DFT results

[DFT-LDA] Al3InO4Cl4 (space group Fmm2): enthalpy of mixing ΔH_mix from the Pmmn end members InOCl and AlOCl = 35.58 meV per atom